A surface Ru atom (bonded to 9 Ru, and to Cl of the adsorbate; 1.2 Å below the adsorbate-free surface's top heavy atom) beside intact adsorbed BCl3 on 0.25 ML O(hcp)/Ru(0001)-(2×2) (surface coverage 0.99 nm⁻²) was studied in r2SCAN on r2SCAN+rVV10 geometries (remark: at best metastable, as a reacted form is lower), where its ground-state partial charge on Ru from Bader analysis equals 0.10 e and its Bader charge on core-ionised Ru, counting the hole's positive charge equals -0.19 e. A surface Ru atom (bonded to 6 Al and 4 Ru, and to W and Cl of the adsorbate; 0.2 Å above the adsorbate-free surface's top heavy atom; one of 2 alike) beside reacted WCl5 (split into Cl3W (on Al and Ru) and 2 × Cl (on Al and Ru)) on pristine RuAl (110) facet (surface coverage 1.00 nm⁻²) was studied in r2SCAN on r2SCAN+rVV10 geometries (remark: other products may be lower), where its ground-state partial charge on Ru from Bader analysis equals -1.39 e, its Bader charge on core-ionised Ru, counting the hole's positive charge equals -1.32 e and its highest minus lowest initial-state Ru 3d5/2 core-level shift (CLS) among like atoms equals 0.12 eV.